Hf substituted at the Ru position in non-crystalline Ru37Ta37N26, site-averaged; RPBE on r2SCAN geometries (remark: not checked against measurements; a learned potential made the glass; some hops end in hardly any well; only 1 site gave a value; sites were chosen for an easy hop of the host's atom); energy barrier for hopping into an adjacent Ru vacancy 0.48 eV
Ga substituted at the Ru position in non-crystalline Ru80P20, site-averaged; r²SCAN (remark: not checked against measurements; a learned potential made the glass; some hops end in hardly any well; sites were chosen for an easy hop of the host's atom); energy barrier for hopping into an adjacent Ru vacancy 0.42 eV
Ti substituted at the Ru position in non-crystalline Ru50Zr50, site-averaged; PBEsol on r2SCAN geometries (remark: not checked against measurements; a learned potential made the glass; sites were chosen for an easy hop of the host's atom); energy barrier for hopping into an adjacent Ru vacancy 1.28 eV